Computed values

rhombohedral ScGa3O6 (space group R3) by SevenNet-l3i5 (machine-learned potential) => elastic constant C44 64.83 GPa, highest zone-centre vibration of the computed cell 634.7 cm⁻¹, Poisson's ratio (Hill average) 0.323, longitudinal speed of sound in a polycrystal 7.129 km/s, transverse speed of sound in a polycrystal 3.647 km/s, elastic Debye temperature 554.8 K
orthorhombic Ni2GaBi (100) (space group Pmn21), 8.1 Å thick film by DFT (PBE) => mean distance to the nearest neighbour 2.489 Å, distance between the film's outermost nuclei 6.354 Å, shortest distance between two atoms 2.400 Å
BiSbSTe2, bismuth-site tin in a sheet, 1 of 4 replaced by MACE-MPA-0 (machine-learned potential) => substitution energy 0.06 eV
rhombohedral NaBiTi2O6 (sodium bismuth titanate) (space group R3), neutral sodium antisite on the titanium site (6-fold site), 30 atoms per supercell by PBE0 => calculated gap between filled and empty levels 1.508 eV, net spin moment of the cell 1 μB, largest spin moment on one atom 0.332 μB
monoclinic TlAlBr4 (space group C2/m) by PBE0@PBE => calculated smallest direct gap 4.830 eV
orthorhombic TiSnSe4 (space group Imma) by SevenNet-0 (machine-learned potential) => shear modulus (Hill average) 11.47 GPa, Young's modulus (Hill average) 30.18 GPa
InAlPAs (space group R3m), (11-20) surface, 10.3 Å film by r2SCAN meta-GGA => calculated band gap 1.20 eV
orthorhombic ordered AlP0.8As0.2 (space group Imm2) by PET-OMAD-S (machine-learned potential) => energy of formation -0.54 eV/atom